Computed values

DFT-LDA gives Sn4C3Ge in R3m an E_form of 0.83 eV per atom.
LAK predicts that Al2NP in R3m (remark: doubtful: it includes the strain energy of another functional's geometry) has an E_form of -0.78 eV per atom.
SevenNet-0 (machine-learned potential) gives TiW2HfSi4 in Pm an E_form of -0.53 eV per atom.
r²SCAN gives Co3Cr in R-3m (remark: doubtful: it includes the strain energy of another functional's geometry) an E_form of 0.19 eV per atom.
PET-OMat-S (machine-learned potential) gives Cs2TiPCl in P-6m2 an E_form of -0.83 eV per atom.
SevenNet-l3i5 (machine-learned potential) gives Mo2Re2S7Se in P3m1 (remark: doubtful: it includes the strain energy of another functional's geometry) an E_form of -0.54 eV per atom.
DFT-LDA predicts that Mn6MgInC2 in Fm-3m (spins ferromagnetic) (remark: doubtful: it includes the strain energy of another functional's geometry) has an E_form of 0.01 eV per atom.
GGA-PBE gives Co3RuSi8 in R-3m an E_form of -0.42 eV per atom.
DFT-LDA predicts that Al2CoRu in Fm-3m has an E_form of -0.69 eV per atom.
MACE-MPA-0 (machine-learned potential) gives Al4Nb3Ta3 in Amm2 an E_form of -0.21 eV per atom.
r2SCAN+rVV10 gives Hf3CN2 in Cmcm (remark: doubtful: it includes the strain energy of another functional's geometry) an E_form of -1.84 eV per atom.
GGA-PBE gives MnCrB8 in C2/m an E_form of -0.29 eV per atom.
r²SCAN gives V2SeS in Imm2 an E_form of -0.74 eV per atom.
PBE+D3(BJ) gives CuPt-ordered In2PAs an E_form of -0.19 eV per atom.
RPBE gives MoWO6 in P4/n (remark: doubtful: it includes the strain energy of another functional's geometry) an E_form of -1.91 eV per atom.
SevenNet-0 (machine-learned potential) predicts that CdMg3N in Pm-3m has an E_form of -0.32 eV per atom.